Task: estimate the r²SCAN molecular dynamics result for the recoil ejection of S from the surface of copper (110) (clean starting surface, added sulfur coverage 16.7 nm⁻²) (single trajectory, topmost S bonded to 4 Cu atoms of the slab and given 5.734 eV of kinetic energy along the outward normal, 0.72 nm² supercell, T = 0 K).
Answer: elevation of S relative to its starting height at an elapsed time of 129.6 fs 3.53 Å